DFT results

1. GeZrO₃ (R3m): PBEsol lowest zone-center optical phonon frequency (negative if imaginary) 179.4 1/cm, relative permittivity ε_r (electronic contribution, averaged over directions) 5.142, long-wavelength index of refraction (isotropic average) 2.268, n_e − n_o -0.123